Calculated properties

Compound; System; Method; Remark; Result
pair of neutral Cr and Co atoms in vacuum; energies in the center-of-mass system, collision at zero impact parameter, lowest state found; scalar-relativistic r2SCAN; not checked against measurements; "distance of closest approach (at 300 eV) 0.699 Å; distance of closest approach (at 1000 eV) 0.512 Å; distance of closest approach (at 3000 eV) 0.3546 Å"
pair of neutral Y and Hg atoms in vacuum; energies in the center-of-mass system, collision at zero impact parameter, lowest state found; scalar-relativistic LDA; not checked against measurements; "distance of closest approach (at 1000 eV) 0.727 Å; distance of closest approach (at 3000 eV) 0.529 Å"
pair of neutral K and Hf atoms in vacuum; energies in the center-of-mass system, collision at zero impact parameter, lowest state found; scalar-relativistic Hartree-Fock; not checked against measurements; "distance of closest approach (at 300 eV) 0.841 Å; distance of closest approach (at 1000 eV) 0.599 Å; distance of closest approach (at 3000 eV) 0.4263 Å"
pair of neutral S and Cd atoms in vacuum; energies in the center-of-mass system, collision at zero impact parameter, lowest state found; scalar-relativistic LDA; not checked against measurements; "distance of closest approach (at 1000 eV) 0.560 Å; distance of closest approach (at 3000 eV) 0.3814 Å"
pair of neutral Mg and Cs atoms in vacuum; energies in the center-of-mass system, collision at zero impact parameter, lowest state found; scalar-relativistic CCSD(T); not checked against measurements; "distance of closest approach (at 1000 eV) 0.541 Å; distance of closest approach (at 3000 eV) 0.3619 Å"
an isolated pair of neutral Ni and Re atoms; lowest electronic state found, head-on collision, by centre-of-mass energy; scalar-relativistic ωB97M-V; not checked against measurements; "distance of closest approach (at 300 eV) 0.855 Å; distance of closest approach (at 1000 eV) 0.648 Å; distance of closest approach (at 3000 eV) 0.4733 Å"
pair of neutral Y and Pb atoms in vacuum; energies in the center-of-mass system, collision at zero impact parameter, lowest state found; scalar-relativistic PBE0; "not checked against measurements; lacks spin-orbit coupling, which matters here"; "distance of closest approach (at 1 eV) 2.213 Å; distance of closest approach (at 3 eV) 2.078 Å; distance of closest approach (at 10 eV) 1.845 Å; distance of closest approach (at 30 eV) 1.577 Å; distance of closest approach (at 100 eV) 1.260 Å"
pair of neutral Na and K atoms in vacuum; energies in the center-of-mass system, collision at zero impact parameter, lowest state found; scalar-relativistic ωB97M-V; not checked against measurements; "distance of closest approach (at 1000 eV) 0.4013 Å; distance of closest approach (at 3000 eV) 0.2428 Å"